First-principles data

When a disordered solid solution of Y0.5La1.5O3 in No. 206 is calculated with r2SCAN, the mean separation between nearest-neighbor yttrium and oxygen atoms is 2.32 angstrom and the mean separation between nearest-neighbor lanthanum and oxygen atoms is 2.44 angstrom. When a disordered solid solution of Y3Ru0.25Rh0.75 in No. 62 is calculated with r2SCAN, the mean separation between nearest-neighbor yttrium and ruthenium atoms is 2.85 angstrom and the mean separation between nearest-neighbor yttrium and rhodium atoms is 2.85 angstrom. We ran r2SCAN+rVV10 on a disordered solid solution of SnS0.25Se0.75 in No. 62 and found that its mean separation between nearest-neighbor tin and sulfur atoms is 2.65 angstrom and its mean separation between nearest-neighbor tin and selenium atoms is 2.76 angstrom. We ran r2SCAN+rVV10 on a disordered solid solution of Ti0.733Zr0.267S3 in No. 11 and found that its mean separation between nearest-neighbor titanium and sulfur atoms is 2.53 angstrom and its mean separation between nearest-neighbor zirconium and sulfur atoms is 2.62 angstrom. When a disordered solid solution of MnIr0.5Ga0.5 in No. 123 is calculated with r2SCAN, the mean separation between nearest-neighbor manganese and iridium atoms is 2.69 angstrom, the mean separation between nearest-neighbor manganese and gallium atoms is 2.70 angstrom, the mean separation between nearest-neighbor iridium atoms is 2.84 angstrom, the mean separation between nearest-neighbor iridium and gallium atoms is 2.72 angstrom and the mean separation between nearest-neighbor gallium atoms is 2.89 angstrom. When a disordered solid solution of Mo0.5Nb0.5Se2 in No. 194 is calculated with r2SCAN+rVV10, the mean separation between nearest-neighbor molybdenum and selenium atoms is 2.54 angstrom and the mean separation between nearest-neighbor niobium and selenium atoms is 2.59 angstrom. When a random alloy of Ga0.875Cu0.125N in P63mc is calculated with r2SCAN, the mean separation between nearest-neighbor gallium and nitrogen atoms is 1.94 angstrom and the mean separation between nearest-neighbor copper and nitrogen atoms is 1.96 angstrom. We ran r2SCAN on a random alloy of IrAl0.5Sc0.5 in Pm-3m and found that its mean separation between nearest-neighbor iridium and aluminum atoms is 2.66 angstrom and its mean separation between nearest-neighbor iridium and scandium atoms is 2.72 angstrom. We ran r2SCAN on a disordered solid solution of MoC0.233P0.767 in No. 187 and found that its mean separation between nearest-neighbor molybdenum and carbon atoms is 2.31 angstrom and its mean separation between nearest-neighbor molybdenum and phosphorus atoms is 2.43 angstrom. We ran r2SCAN on a disordered solid solution of PdGe0.5Si0.5 in No. 62 and found that its mean separation between nearest-neighbor palladium and germanium atoms is 2.58 angstrom, its mean separation between nearest-neighbor palladium and silicon atoms is 2.52 angstrom, its mean separation between nearest-neighbor germanium atoms is 2.88 angstrom, its mean separation between nearest-neighbor germanium and silicon atoms is 2.87 angstrom and its mean separation between nearest-neighbor silicon atoms is 2.84 angstrom. We ran r2SCAN on a disordered solid solution of Mg0.375Zn0.625SiN2 in No. 33 and found that its mean separation between nearest-neighbor magnesium and nitrogen atoms is 2.08 angstrom and its mean separation between nearest-neighbor zinc and nitrogen atoms is 2.05 angstrom. We ran r2SCAN+rVV10 on a random alloy of CdSn0.233Si0.767P2 in I-42d and found that its mean separation between nearest-neighbor tin and phosphorus atoms is 2.49 angstrom and its mean separation between nearest-neighbor silicon and phosphorus atoms is 2.26 angstrom. We ran r2SCAN on a random alloy of CuAl0.125In0.875Se2 in I-42d and found that its mean separation between nearest-neighbor aluminum and selenium atoms is 2.43 angstrom and its mean separation between nearest-neighbor indium and selenium atoms is 2.62 angstrom. When a disordered solid solution of B0.969Fe0.031As in No. 216 is calculated with r2SCAN, the mean separation between nearest-neighbor boron and arsenic atoms is 2.08 angstrom and the mean separation between nearest-neighbor iron and arsenic atoms is 2.22 angstrom. We ran r2SCAN on a random alloy of ZnTi0.75Ge0.25O3 in R-3 and found that its mean separation between nearest-neighbor titanium and oxygen atoms is 1.97 angstrom and its mean separation between nearest-neighbor germanium and oxygen atoms is 1.91 angstrom. When a disordered solid solution of MnIr0.25Rh0.75 in No. 221 is calculated with r2SCAN, the mean separation between nearest-neighbor manganese and iridium atoms is 2.63 angstrom and the mean separation between nearest-neighbor manganese and rhodium atoms is 2.63 angstrom.